Q: What does HSE06 hybrid DFT give for the Al<sub>i</sub> defect in cubic diamond (carbon) (remark: a lower state may be missing; not converged with the cell's size; this method missed its lab check on levels)?
A: The zero phonon line (electron capture at charge 0) is 2.90 eV, the relaxation energy (electron capture at charge 0) is 0.37 eV, the mean phonon energy (electron capture at charge 0) is 90 meV, the lower bound on the Huang Rhys factor (electron capture at charge 0) is 4.1, the classical barrier to nonradiative capture (electron capture at charge 0) is 4.39 eV and the emission peak if radiative (electron capture at charge 0) is 2.53 eV.

Task: estimate the DD-RSH-CAM result for the B<sub>Te</sub> defect in hexagonal molybdenum ditelluride.
Answer: zero phonon line (electron capture at charge 0) 0.78 eV, relaxation energy (electron capture at charge 0) 0.13 eV, mean phonon energy (electron capture at charge 0) 43 meV, lower bound on the Huang Rhys factor (electron capture at charge 0) 2.9, classical barrier to nonradiative capture (electron capture at charge 0) 0.84 eV and emission peak if radiative (electron capture at charge 0) 0.65 eV